DFT results

According to r²SCAN, TlInBi2 (P4/mmm) has an electronic DOS in a window of about ±0.2 eV centered on the Fermi energy of 0.548 states/eV per atom.
At the r²SCAN level, B2 CoHf (remark: not the ground state) shows an electronic DOS in a window of about ±0.2 eV centered on the Fermi energy of 0.404 states/eV per atom, a mean Fermi velocity ⟨v$_{F}$⟩ of 5.940 10⁵ m/s, a spin polarization near E$_{F}$ of 63.96 % and a max. atomic spin moment m$_{s}$ of 1.313 μB.
According to revPBE, Ag$_{3}$In$_{3}$GaSb (Pm) (in the Ag$_{3}$In$_{3}$SnSb lattice) has an electronic DOS in a window of about ±0.2 eV centered on the Fermi energy of 0.329 states/eV per atom.
At the SCAN level, Sc$_{3}$CoC$_{4}$ (Immm) (uniaxial strain ε = -1% along [100]) shows an electronic DOS in a window of about ±0.2 eV centered on the Fermi energy of 0.345 states/eV per atom.
At the GGA-PBEsol level, TiAg (P$\bar{6}$m2) (at 7.5 GPa) shows an electronic DOS in a window of about ±0.2 eV centered on the Fermi energy of 1.189 states/eV per atom and a mean Fermi velocity ⟨v$_{F}$⟩ of 2.787 10⁵ m/s.
According to r²SCAN+rVV10, ZrPt (Cmcm) has an electronic DOS in a window of about ±0.2 eV centered on the Fermi energy of 0.382 states/eV per atom and a mean Fermi velocity ⟨v$_{F}$⟩ of 4.849 10⁵ m/s.
At the GGA-PBE level, B1 scandium nitride (uniaxial strain ε = -3.6% along [110]) shows an electronic DOS in a window of about ±0.2 eV centered on the Fermi energy of 0.029 states/eV per atom.
At the GGA-PBE level, LiLaPbP$_{2}$ (Pmmm) (uniaxial strain ε = -0.75% along [100]) shows an electronic DOS in a window of about ±0.2 eV centered on the Fermi energy of 0.295 states/eV per atom, a strain energy of 0.429 meV per atom and a σ$_{uniaxial}$ (tensile > 0) of -0.770 GPa.
According to TPSS, B$_{2}$NP (P$\bar{3}$m1) has an electronic DOS in a window of about ±0.2 eV centered on the Fermi energy of 0.281 states/eV per atom and a mean Fermi velocity ⟨v$_{F}$⟩ of 9.852 10⁵ m/s.
At the GGA-PBE level, a freestanding sheet of molybdenum diselenide shows an electronic DOS in a window of about ±0.2 eV centered on the Fermi energy of 0.438 states/eV per atom.
According to r²SCAN, HfMo$_{3}$N$_{4}$ (P$\bar{3}$m1) ((0001) in-plane biaxial strain of -1.5%) has an electronic DOS in a window of about ±0.2 eV centered on the Fermi energy of 0.339 states/eV per atom, a strain energy of 9.441 meV per atom and an average in-plane stress (tensile positive) of -9.707 GPa.
At the r²SCAN+rVV10 level, NbW2Mo3 (Cmm2) (+3% biaxial strain in the (010) plane) shows an electronic DOS in a window of about ±0.2 eV centered on the Fermi energy of 0.488 states/eV per atom.
According to GGA-PBE, rock salt gallium antimonide has an electronic DOS in a window of about ±0.2 eV centered on the Fermi energy of 0.592 states/eV per atom and a mean Fermi velocity ⟨v$_{F}$⟩ of 11.29 10⁵ m/s.
At the rSCAN level, CaZrPt4 (F-43m) (on the lattice of BaZrPt4) shows an electronic DOS in a window of about ±0.2 eV centered on the Fermi energy of 0.513 states/eV per atom.
According to GGA-PBE, cubic Laves phase NaPt$_{2}$ (at 2.5 GPa) has an electronic DOS in a window of about ±0.2 eV centered on the Fermi energy of 0.400 states/eV per atom.
At the GGA-PBE level, CoNiSi$_{2}$ (P2$_{1}$) (uniaxial strain ε = +1% along [001]) shows an electronic DOS in a window of about ±0.2 eV centered on the Fermi energy of 0.416 states/eV per atom, a strain energy of 0.632 meV per atom and a σ$_{uniaxial}$ (tensile > 0) of 1.941 GPa.
According to WC, CoAg (P$\bar{6}$m2) (uniaxial strain ε = -1% along [11$\bar{2}$0]) has an electronic DOS in a window of about ±0.2 eV centered on the Fermi energy of 1.127 states/eV per atom, a mean Fermi velocity ⟨v$_{F}$⟩ of 3.052 10⁵ m/s, a spin polarization near E$_{F}$ of -73.96 % and a max. atomic spin moment m$_{s}$ of 1.792 μB.
According to r²SCAN, Li$_{2}$NbOsS$_{6}$ (R$\bar{3}$) (at 8 GPa) has an electronic DOS in a window of about ±0.2 eV centered on the Fermi energy of 0.618 states/eV per atom.
At the r²SCAN level, Ti$_{2}$CN (R$\bar{3}$m) shows an electronic DOS in a window of about ±0.2 eV centered on the Fermi energy of 0.304 states/eV per atom and a mean Fermi velocity ⟨v$_{F}$⟩ of 6.463 10⁵ m/s.
According to AM05, cubic magnesium stannide (remark: doubtful) has an electronic DOS in a window of about ±0.2 eV centered on the Fermi energy of 0.073 states/eV per atom.
At the LAK level, TaNb2N3 (I4/mmm) shows an electronic DOS in a window of about ±0.2 eV centered on the Fermi energy of 0.418 states/eV per atom.
According to GGA-PBE, Bi$_{2}$AlRuO$_{6}$ (R3) has an electronic DOS in a window of about ±0.2 eV centered on the Fermi energy of 0.462 states/eV per atom, a spin polarization near E$_{F}$ of -94.58 % and a max. atomic spin moment m$_{s}$ of 0.731 μB.
According to GGA-PBEsol, MnCo (P$\bar{6}$m2) (in the TiCo lattice) has an electronic DOS in a window of about ±0.2 eV centered on the Fermi energy of 1.455 states/eV per atom, a mean Fermi velocity ⟨v$_{F}$⟩ of 2.176 10⁵ m/s, a spin polarization near E$_{F}$ of 5.70 % and a max. atomic spin moment m$_{s}$ of 2.959 μB.
According to MS2, a freestanding sheet of TiZrSe$_{2}$Te$_{2}$ has an electronic DOS in a window of about ±0.2 eV centered on the Fermi energy of 0.229 states/eV per atom.
At the TPSS level, NbTa (P4/mmm) shows an electronic DOS in a window of about ±0.2 eV centered on the Fermi energy of 1.171 states/eV per atom and a mean Fermi velocity ⟨v$_{F}$⟩ of 5.508 10⁵ m/s.
At the LDA level, AuGaSe2 (P3m1) shows an electronic DOS in a window of about ±0.2 eV centered on the Fermi energy of 0.279 states/eV per atom.
According to TPSS, GeBi$_{2}$Se$_{2}$Te$_{2}$ (R$\bar{3}$m) has an electronic DOS in a window of about ±0.2 eV centered on the Fermi energy of 0.417 states/eV per atom.
At the GGA-PBEsol level, CuGaTe2 (P4/mmm) shows an electronic DOS in a window of about ±0.2 eV centered on the Fermi energy of 0.455 states/eV per atom, a mean Fermi velocity ⟨v$_{F}$⟩ of 7.802 10⁵ m/s and a relative energy E$_{rel}$ (reference: I$\bar{4}$2d structure) of 166.9 meV per atom.
At the LDA level, HfSc$_{2}$Fe (P4/mmm) shows an electronic DOS in a window of about ±0.2 eV centered on the Fermi energy of 1.025 states/eV per atom and a mean Fermi velocity ⟨v$_{F}$⟩ of 2.638 10⁵ m/s.
According to GGA-PBE, PbCaFeTaO$_{6}$ (F$\bar{4}$3m) (at 3 GPa) has an electronic DOS in a window of about ±0.2 eV centered on the Fermi energy of 0.409 states/eV per atom, a spin polarization near E$_{F}$ of -100 % and a max. atomic spin moment m$_{s}$ of 0.841 μB.
At the GGA-PBEsol level, tetragonal NbRu (sheared by +3.6% between the [110] and [001] axes) shows an electronic DOS in a window of about ±0.2 eV centered on the Fermi energy of 1.135 states/eV per atom, a mean Fermi velocity ⟨v$_{F}$⟩ of 4.685 10⁵ m/s, a strain energy of 3.405 meV per atom and a τ of 2.020 GPa.
At the r²SCAN level, La$_{2}$CoSnO$_{6}$ (Fm$\bar{3}$m) shows an electronic DOS in a window of about ±0.2 eV centered on the Fermi energy of 0.603 states/eV per atom, a spin polarization near E$_{F}$ of -100 % and a max. atomic spin moment m$_{s}$ of 2.651 μB.